V3Ag in Pm-3m
functional: PBEsol
E_f: 0.3 eV per atom

Cr2 Mn2 Nb1 Ta1 in Imm2, orthorhombic
functional: PBEsol
E_f: -0.1 eV per atom

VPd3 in Pm-3m
functional: rSCAN
remark: doubtful: it includes the strain energy of another functional's geometry
E_f: -0.3 eV per atom

Ba1 Cu1 Zn2 in Cmcm, orthorhombic
functional: r²SCAN
E_f: -0.2 eV per atom

Ga1 In3 Sb4 Se4 Te8 in Pm, monoclinic
functional: HSE06+D3(BJ)
remark: doubtful: it includes the strain energy of another functional's geometry
E_f: -0.2 eV per atom

Ir2 V3 in P4/mmm, tetragonal
functional: BLYP
E_f: -0.4 eV per atom

Ir2 Mn1 Sn1 in Fm3̄m, cubic
functional: PBEsol
E_f: -0.1 eV per atom

Ru1 Sn4 in P3₁21, trigonal
functional: rev-vdW-DF2
remark: doubtful: it includes the strain energy of another functional's geometry
E_f: -0.1 eV per atom

Rh4 Y3 Zr1 in P4/mmm, tetragonal
functional: r²SCAN
E_f: -0.9 eV per atom

Ba2LaTaO6 in R-3
functional: MACE-MPA-0 (machine-learned potential)
E_f: -3.3 eV per atom

Co5 W1 in Cmmm, orthorhombic
functional: MACE-MPA-0 (machine-learned potential)
E_f: 0.0 eV per atom

Mn2 Ni3 Pd1 in P2/m, monoclinic
functional: RPA@PBEsol
remark: doubtful: it includes the strain energy of another functional's geometry
E_f: -0.1 eV per atom

Cr1 Hf1 N7 Nb5 in I4mm, tetragonal
functional: PBEsol
E_f: -1.2 eV per atom

Pd1 Pt7 in Fm3̄m, cubic
functional: PBEsol
E_f: 0.0 eV per atom

Cd1 Cs2 Si1 in Cmcm, orthorhombic
functional: PBEsol
E_f: 0.0 eV per atom

Ni1 Te2 in P6₃/mmc, hexagonal
functional: PET-OMat-S (machine-learned potential)
remark: doubtful: it includes the strain energy of another functional's geometry
E_f: -0.1 eV per atom
lab value: Ni1 Te2 (P-3m1): formation enthalpy -21 kcal/mol (298 K)

Fe1 Ni4 Pt2 in C2/m, monoclinic
functional: PET-OMat-S (machine-learned potential)
E_f: -0.1 eV per atom

Hg5SnSe4Te2 in Pmm2
functional: r²SCAN
E_f: 0.0 eV per atom

Bi1 Sb3 Ti2 in Fmm2, orthorhombic
functional: PBEsol
E_f: -0.4 eV per atom

Ga4 H4 Na3 Rb1 in Pm, monoclinic
functional: SevenNet-0 (machine-learned potential)
E_f: -0.2 eV per atom

chalcopyrite MgGeP₂
functional: MS1
E_f: -0.4 eV per atom

MgHgS2 in C2/c
functional: SCAN+rVV10
E_f: -0.9 eV per atom

Ba1 O6 Sc2 Sr3 in C2, monoclinic
functional: PBEsol
E_f: -2.8 eV per atom

C1 N2 Zn1 in R3̄m, rhombohedral
functional: WC
E_f: -0.1 eV per atom

BaSr2Bi2O6 in I4/mmm
functional: PBEsol
E_f: -2.0 eV per atom

Bi1 O1 Se1 in I4/mmm, tetragonal
functional: HSE06
remark: doubtful: it includes the strain energy of another functional's geometry
E_f: -0.7 eV per atom

V5Co in Cmmm
functional: MACE-MPA-0 (machine-learned potential)
E_f: -0.1 eV per atom

Hg1 O4 W1 in C2/c, monoclinic
functional: PBEsol
E_f: -1.6 eV per atom
lab value: formation enthalpy -937 kJ/mol (298 K)

Nb6 Pd7 in R3̄m, rhombohedral
functional: r²SCAN
E_f: -0.2 eV per atom

Al1 Pb1 Ta4 in I422, tetragonal
functional: HSE06
E_f: 0.2 eV per atom

Pd3 Rh3 Sc1 Y5 in Imm2, orthorhombic
functional: LDA
remark: doubtful: it includes the strain energy of another functional's geometry
E_f: -0.8 eV per atom

Ca2PtNi3P4 in P-4m2
functional: HSE06
E_f: -0.8 eV per atom